DFT results

When LiYCu2P2 (P-3m1) (r2SCAN structure) is calculated with HSE (remark: its Fermi surface is small, so slight doping could change this greatly), the vF (Fermi-surface average) is 5.97 ×10⁵ m/s. When the gas-phase dissociative electron attachment e⁻ + La(OMe)2 → La(OMe)⁻ + OCH3 is calculated with PBE0-D3(BJ)//ωB97X-D3(BJ) (remark: not checked against measurements), the thermochemical onset at 0 K is 4.05 eV. We ran r2SCAN-D4//ωB97X-D3(BJ) on the product complex of the gas-phase protolysis Ir(MeCp)(cod) + HI → Ir(cod)I + MeCpH (singlet; MeCpH: 1-methylcyclopentadiene, cod: 1,5-cyclooctadiene) (remark: not checked against measurements) and found that its enthalpy relative to the separated reactants at 298 K is -53.3 kJ mol⁻¹. We ran optB88-vdW//r2SCAN+rVV10 on the reaction N-H* + RuCp2 → N-Ru(C5H5)* + CpH (RuCp2 = bis(cyclopentadienyl)ruthenium) at a full inhibitor layer of acetic acid (bound by AcOH + NH2* → C2H3O2* + NH3; 4.3 per nm²), less one molecule per cell, on a-Si3N4 surface bearing 4.3 NH2 groups and 4.3 NH groups per nm² (1.16 nm² cell) (remark: not checked against measurements; its edge-sharing tetrahedra may be unusually reactive; one patch of a glass that a learned potential made; the slab has a lower form) and found that its apparent barrier (transition state vs. separated reactants) is 2.30 eV, its surface reaction barrier starting from the adsorbed state is 3.26 eV, its ΔETS, inhibited minus uninhibited surface, each at its best site is 0.82 eV, its reaction energy with the products still adsorbed, referenced to the separated reactants is 1.48 eV and its reaction energy between isolated reactants and isolated products is 2.09 eV.